Computed values

At the PBEsol on HSE06 geometries level, a defect pair of a substitutional fluorine impurity at the oxygen site and a substitutional boron impurity at the silicon site in HfSiO4 (I41/amd) (charge state -1, total spin 1/2, point group approx. Cs) (remark: this charge is never the stable one) shows a N↑ − N↓ summed over all B atoms of 0.36 electrons, a N↑ − N↓ summed over all F atoms of 0.00 electrons, a N↑ − N↓ summed over all Hf atoms of 0.15 electrons, a N↑ − N↓ summed over all O atoms of 0.34 electrons and a N↑ − N↓ summed over all Si atoms of 0.15 electrons. At the DD-PBE0 on HSE06 geometries level, C on B's site next to a vacancy of B in BN (F-43m) (charge 0, spin 1, about Cs symmetry) shows a N↑ − N↓ summed over all B atoms of -0.03 electrons, a N↑ − N↓ summed over all C atoms of 0.00 electrons and a N↑ − N↓ summed over all N atoms of 2.03 electrons. According to hybrid DFT (HSE06), a defect pair of a substitutional nitrogen impurity at the carbon site and a substitutional boron impurity at the carbon site in 3C-SiC (3C structure, spin-1/2 center with net charge +1 and roughly Cs symmetry) has a N↑ − N↓ summed over all B atoms of 0.32 electrons, a N↑ − N↓ summed over all C atoms of 0.47 electrons, a N↑ − N↓ summed over all N atoms of 0.00 electrons and a N↑ − N↓ summed over all Si atoms of 0.20 electrons. At the PBEsol on HSE06 geometries level, B on Si's site next to O on N's site in Si2N2O (Cmc21) (charge +1, spin 1/2, about C1 symmetry) shows a N↑ − N↓ summed over all B atoms of 0.00 electrons, a N↑ − N↓ summed over all N atoms of 0.87 electrons, a N↑ − N↓ summed over all O atoms of 0.14 electrons and a N↑ − N↓ summed over all Si atoms of -0.01 electrons.